crystal & system & functional & mean bond length of Li (inside a domain) [Å] & mean bond length of Ta (inside a domain) [Å] & mean bond length of Li (at the wall) [Å] & mean bond length of Ta (at the wall) [Å] & mean bond length of Li (at the moving wall's transition state) [Å] & mean bond length of Ta (at the moving wall's transition state) [Å] \\
\hline
(10-10) 180° domain wall in R3c LiTaO$_{3}$ & 180° X wall, ε$_{xx}$ = ε$_{yy}$ = +3%, z ∥ polar axis & r2SCAN+rVV10 & 2.211 & 1.996 & 2.240 & 1.992 & 2.199 & 1.991 \\